Computed values

[PBEsol] LiAlSn [F-43m], on the lattice of LiAlGe: near-Fermi-level density of states (DOS, window half-width ≈ 0.2 eV) = 0.051 states/eV per atom, Hill-averaged shear modulus GH = 39.64 GPa, VRH-averaged elastic modulus E = 105.8 GPa, elastic constant C11 = 142.7 GPa, elastic constant C12 = 88.87 GPa, elastic constant C44 = 51.39 GPa
[HSE03] RhPt5 [C2/m]: near-Fermi-level density of states (DOS, window half-width ≈ 0.2 eV) = 1.407 states/eV per atom